crystal	space group	case	method	result
LiMoC2	R-3m	(11-20) surface, 7.7 Å film	r2SCAN	average nearest-neighbor distance 1.943 Å; height difference between the highest and lowest nuclei in the film 6.776 Å; shortest interatomic distance d_min 1.307 Å
NiPtGe2	P21/m	(010) surface, 3.6 Å thin film	PBEsol	average nearest-neighbor distance 2.412 Å; height difference between the highest and lowest nuclei in the film 2.725 Å; shortest interatomic distance d_min 2.382 Å
InBi (indium bismuthide)	-	(100)-oriented film, approx. thickness 12 Å, Sb instead of the outermost Bi	PBEsol	average nearest-neighbor distance 3.016 Å; geometric thickness (center to center of the outermost atoms) 9.494 Å; nearest-neighbor distance between a substituted site and the rest of the film 2.938 Å
Ca2PbO4 (calcium plumbate)	Pbam	(010) surface, 14.6 Å thin film	r2SCAN	average nearest-neighbor distance 2.213 Å; height difference between the highest and lowest nuclei in the film 13.52 Å; shortest interatomic distance d_min 2.118 Å
CaCdAsBr	P-6m2	(11-20) surface, 4.8 Å film	PBEsol	average nearest-neighbor distance 2.681 Å; height difference between the highest and lowest nuclei in the film 3.008 Å; shortest interatomic distance d_min 2.550 Å
berndtite (tin disulfide)	P-3m1	2D form, 2 ML	PBE+D3(BJ)	average nearest-neighbor distance 2.583 Å; geometric thickness (center to center of the outermost atoms) 8.794 Å; average interlayer spacing 5.829 Å
B1 lead sulfide	-	(110) surface, 4.2 Å thin film	PBE	average nearest-neighbor distance 2.730 Å; height difference between the highest and lowest nuclei in the film 1.996 Å; shortest interatomic distance d_min 2.730 Å
CdGeN2 (cadmium germanium nitride)	-	(11-20)-oriented film, ~8 Å thick, indexed on the ordered crystal's axes, outermost Cd replaced by Hg	PBEsol	average nearest-neighbor distance 1.906 Å; geometric thickness (center to center of the outermost atoms) 7.345 Å; nearest-neighbor distance between a substituted site and the rest of the film 2.134 Å